LAK on r2SCAN geometries run on amorphous oxide of Ga and Zn in the atomic ratio 2:1, O atom (bonded to 3 Ga; 2.92 Å from the defect) at interstitial H (charge -1; as a hydroxyl; nearest metals Ga at 2.5 Å, Ga at 2.7 Å, Ga at 3.1 Å, Ga at 3.3 Å and Ga at 3.3 Å) (remark: such values missed their lab check; a learned potential made the glass; metals trap two of the electrons; includes a lasting rearrangement of the glass) finished: quadrupole coupling C_Q of ¹⁷O = 5.22 MHz
LAK on r2SCAN geometries run on amorphous In-Ga-Zn oxide (In:Ga:Zn = 1:4:1), O atom (bonded to 1 In and 2 Ga at 1.82 to 2.10 Å), defect-free, quenched sample 7 (remark: such values missed their lab check; a learned potential made the glass) finished: quadrupole coupling C_Q of ¹⁷O = 4.26 MHz